Formula & Functional & Remark & Migration barrier of the interstitial B (along [1-210]) [eV] & Migration barrier of the interstitial B (along [10-1-2]) [eV] \\
\hline
B diffusion along the (10-11)[1-210] symmetric tilt grain boundary in hcp Ru & RPBE & the same calculation in r2SCAN missed its lab check & 1.07 & 1.98 \\